Si, cobalt at a substitutional site (Co_Si), charge -2, spin 3/2, about Td symmetry, nucleus: Si with 4 Si at 2.35 to 2.36 Å, 3.84 Å from the atom with the most spin, mean of 12 alike | r²SCAN on HSE06 geometries (remark: sensitive to the k-mesh) | local spin population from Voronoi analysis 0.023 electrons
alpha-quartz SiO2 (space group P3221), C on O's site next to Sn on Si's site, charge -1, spin 1/2, about C1 symmetry, nucleus: Si with 3 O at 1.62 to 1.65 Å and 1 C at 1.78 Å, 1.78 Å from the atom with the most spin | PBEsol on HSE06 geometries | local spin population from Voronoi analysis 0.040 electrons
beta-Si3N4, carbon at an interstitial site (C_i), charge +1, spin 1/2, about C1 symmetry, nucleus: Si with 3 N at 1.71 to 1.74 Å and 1 C at 1.82 Å, 1.82 Å from the atom with the most spin | DD-PBE0 on HSE06 geometries | local spin population from Voronoi analysis 0.010 electrons
4H-SiC (space group P63mc), titanium at an interstitial site (Ti_i), 4H polytype, charge +2, spin 1, about C3v symmetry, nucleus: Si with 4 C at 1.78 to 2.05 Å and 1 Ti at 2.22 Å, 2.22 Å from the atom with the most spin, mean of 3 alike | HSE06 hybrid DFT | local spin population from Voronoi analysis 0.052 electrons | integrated p spin density inside the atomic PAW sphere 0.006 electrons | d-orbital spin population in the atom's PAW sphere 0.022 electrons
tetragonal HfSiO4 (space group I41/amd), silicon–oxygen divacancy (V_Si–V_O), charge -1, spin 1/2, about C1 symmetry, nucleus: Hf with 8 O at 2.05 to 2.27 Å, 2.05 Å from the atom with the most spin | HSE06 hybrid DFT (remark: this charge is never the stable one) | local spin population from Voronoi analysis -0.004 electrons | integrated p spin density inside the atomic PAW sphere 0.001 electrons | d-orbital spin population in the atom's PAW sphere -0.004 electrons
monoclinic HfO2 (space group P21/c), interstitial H next to interstitial H, charge +1, spin 1/2, about C1 symmetry, nucleus: Hf with 7 O at 2.10 to 2.23 Å and 1 H at 2.37 Å, with the most spin | HSE06 hybrid DFT (remark: this charge is never the stable one) | local spin population from Voronoi analysis 0.302 electrons | integrated s spin density inside the atomic PAW sphere 0.002 electrons | integrated p spin density inside the atomic PAW sphere 0.003 electrons | d-orbital spin population in the atom's PAW sphere 0.268 electrons
α-Al2O3, oxygen–hydrogen defect pair (O_i–H_i), charge 0, spin 1/2, about C1 symmetry, nucleus: Al with 6 O at 1.84 to 2.06 Å, 1.89 Å from the atom with the most spin | HSE06 hybrid DFT (remark: this charge is never the stable one) | local spin population from Voronoi analysis -0.005 electrons | integrated s spin density inside the atomic PAW sphere -0.002 electrons | integrated p spin density inside the atomic PAW sphere -0.003 electrons | d-orbital spin population in the atom's PAW sphere -0.001 electrons
sinoite (Si2N2O), vacancy–fluorine defect pair (V_N–F_O), charge -1, spin 1/2, about C1 symmetry, nucleus: Si with 1 F at 1.68 Å, 2 N at 1.82 Å and 1 Si at 2.51 Å, with the most spin | HSE06 hybrid DFT | local spin population from Voronoi analysis 0.294 electrons | integrated s spin density inside the atomic PAW sphere 0.029 electrons | integrated p spin density inside the atomic PAW sphere 0.067 electrons | d-orbital spin population in the atom's PAW sphere 0.023 electrons
rutile SnO2, oxygen self-interstitial (O_i), charge +1, spin 1/2, about C1 symmetry, nucleus: Sn with 6 O at 1.96 to 2.10 Å, 2.09 Å from the atom with the most spin | r²SCAN on HSE06 geometries | local spin population from Voronoi analysis 0.000 electrons
GaP, missing gallium atom (V_Ga), charge -2, spin 1/2, about C3v symmetry, nucleus: P with 3 Ga at 2.32 to 2.34 Å, 3.64 Å from the atom with the most spin, mean of 3 alike | DD-PBE0 on HSE06 geometries | local spin population from Voronoi analysis 0.038 electrons